Simulation summary

crystal & space group & theory & mixing enthalpy with respect to F-43m VCoSi and F-43m MoCoSi [meV atom⁻¹] \\
\hline
VMoCo2Si2 & P-4m2 & PBE & -4.896 \\